## Sn4AuPt3Sr2 [P-4m2]
r2SCAN results
Vzz at the Au nucleus: 3.29 ×10²¹ V/m²
asymmetry parameter η of the Au EFG tensor: 0.00